First-principles data

Task: estimate the r²SCAN+rVV10 result for a surface O atom (bonded to 2 Hf; 3.5 Å below the adsorbate-free surface's top heavy atom) beside intact adsorbed Si(OEt)4 on fluorinated monoclinic HfO2(-111) surface (18.3 F/nm²) (adsorbed at an areal density of 0.76/nm²) (remark: the surface is metastable, as it has a lower form; a bond of the surface opens).
Answer: minimum bond distance r_min(O–Hf) 1.92 Å and largest bond length d(O–Hf) 1.99 Å